First-principles data

According to DFT (PBEsol), Ti₂PtCuAl₂ [P6̄m2] has a formation energy from the elements of -0.6 eV atom⁻¹.
According to rev-vdW-DF2, Rb2TeBr5Cl [I4] (remark: doubtful: it includes the strain energy of another functional's geometry) has an E_mix (ref. Rb₂TeBr₆ and Rb₂TeCl₆, both I4/m) of 4.110 meV per atom.